DFT results

Q: What does HSE06 (CP2K, on a learned potential's structure) give for Se diffusion in a-SiO₂ via the Si⁴⁺–O–Al path with Al replacing Si⁴⁺ (model B, across 2, ∠Si–O–Si = 117°)?
A: The formation energy relative to the atom in crystalline Si is -1.05 eV and the energy change in the hop is -0.923 eV.